DFT results

Within r²SCAN+rVV10, rock salt Al0.75Sc0.25N with P on 4.17% of the anion sites (unstressed, disorder represented by a single Al$_{36}$Sc$_{12}$P$_2$N$_{46}$ quasirandom cell) is found to have a cell volume normalized per cation site of 18.79 Å³. Within r²SCAN+rVV10, polar orthorhombic (Pca21) Hf0.5Zr0.5O2 with Ca on 6.25% of the cation sites and Ta on 12.5% of the cation sites (stress-free, one quasi-random Hf13Zr13Ta4Ca2O64 cell) is found to have a cell volume normalized per cation site of 33.51 Å³ and a mean polar displacement of the anions from their fluorite sites of 0.283 angstrom. the antipolar Pbca phase of ZrO$_2$ with 3.12% cation-site Sc and 1.56% anion-site Cl substitution (unstressed, disorder represented by a single Zr$_{31}$ScO$_{63}$Cl quasirandom cell) was studied in r²SCAN+rVV10, where its cell volume normalized per cation site equals 33.88 Å³. Within r²SCAN+rVV10, o-ZrO$_2$ (Pca2₁, polar) (film orientation (011), biaxial strain -2%, switching mode uniform, path with polar and spacer layers exchanged) is found to have a volume per cation at the transition state of 33.36 Å³ and a calculated electronic band gap (at the transition state) of 4.61 eV. cation-deficient wurtzite Zn$_{0.67}$Mg$_{0.33}$O with 4.17% of cation sites vacant to compensate Si on 4.17% of cation sites (zero stress, single Zn$_{28}$Mg$_{16}$Si$_2$O$_{48}$ SQS, homogeneous polarization switching via the nonpolar h-BN-like phase) was studied in r²SCAN+rVV10, where its volume per cation at the transition state equals 22.25 Å³, its transition-state c/a ratio equals 1.362 and its calculated electronic band gap (at the transition state) equals 1.92 eV. cation-codoped polar orthorhombic ZrO$_2$ containing Sc (3.12% of cation sites) and V (3.12% of cation sites) (fully relaxed, one Zr$_{30}$ScVO$_{64}$ SQS, uniform switching through the tetragonal P4_2/nmc structure) was studied in r²SCAN+rVV10, where its volume per cation at the transition state equals 33.94 Å³ and its calculated electronic band gap (at the transition state) equals 2.48 eV. the polar Pca2₁ phase of HfO$_2$ with 12.5 cat.% Gd and compensating vacancies on 3.12% of O sites ((111) film with ε$_{xx}$ = ε$_{yy}$ = +2% in the film plane, one Hf$_{28}$Gd$_4$O$_{62}$ SQS supercell, homogeneous reversal via space group Pbcm, O atoms traversing the cation planes) was studied in r²SCAN+rVV10 (remark: 4f levels left out), where its volume per cation at the transition state equals 34.25 Å³ and its calculated electronic band gap (at the transition state) equals 3.88 eV. Within r²SCAN+rVV10, non-polar orthorhombic (Pbcn) HfO2 with La on 12.5% of the cation sites and compensating vacancies on 3.12% of the O sites, with the dopants filling adjacent cation planes in turn, normal to the polar phase's b axis (stress-free, Hf28La4O62 cell) is found to have a cell volume normalized per cation site of 36.52 Å³. polar orthorhombic (Pca21) HfO2 with Y on 6.25% of the cation sites and compensating vacancies on 1.56% of the O sites ((111) film at -2% biaxial strain, one quasi-random Hf30Y2O63 cell, lowest unconstrained path found for polarization reversal in 32 formula units) was studied in r²SCAN+rVV10, where its volume per cation at the transition state equals 33.03 Å³ and its calculated electronic band gap (at the transition state) equals 3.69 eV. Within r²SCAN+rVV10, Ga-La co-doped h-BN-like AlN (16.7% Ga, 16.7% La of cation sites), constrained to be planar (unstressed, disorder represented by a single Al$_{32}$Ga$_8$La$_8$N$_{48}$ quasirandom cell) is found to have a cell volume normalized per cation site of 23.44 Å³ and a c/a of 1.317. Within r²SCAN+rVV10, the polar Pca2₁ phase of Hf$_{0.25}$Zr$_{0.75}$O$_2$ with 6.25 cat.% Al and compensating vacancies on 1.56% of O sites (cell relaxed to zero stress, single Zr$_{23}$Hf$_7$Al$_2$O$_{63}$ SQS, lowest-energy polarization inversion path found with no imposed uniformity, 32 f.u.) is found to have a volume per cation at the transition state of 33.56 Å³ and a calculated electronic band gap (at the transition state) of 4.04 eV. Zn-Si co-doped h-BN-like GaN (16.7% Zn, 16.7% Si of cation sites), constrained to be planar (ε$_{xx}$ = ε$_{yy}$ = +2% referred to the wurtzite phase's (0001) plane, one SQS realization, Ga$_{32}$Zn$_8$Si$_8$N$_{48}$) was studied in r²SCAN+rVV10, where its cell volume normalized per cation site equals 21.53 Å³, its c/a equals 1.501 and its average in-plane normal stress, (σ$_1$ + σ$_2$)/2, tension positive equals -7.3 GPa.